We ran r²SCAN on Rb2PtSb in Cmcm and found that its principal plasma energy ratio ħω_p,mid/ħω_p,max is 0.33, its solar-weighted absorptance of a planar surface is 72 %, its daylight transmittance at a film thickness of 10 nm is 57 %, its plasmonic FOM (−Re ε/Im ε) at 633 nm is 0.00, its reflectance (633 nm) is 22 % and its reflectance difference between polarizations at 633 nm is 15 points.